Calculated properties

With SCAN, we obtain for Mg<sub>2</sub>CuAlSe<sub>4</sub> (space group I-42m) a directionally averaged hole effective mass (harmonic mean) of 0.956 m_e.